Simulation summary

* SrMg₂Sn₂ (I4/mmm, tetragonal), +2.4% uniaxial deformation along [110]: MACE-MPA-0 (machine-learned potential) lowest zone-center optical phonon frequency (negative if imaginary) 44.79 cm⁻¹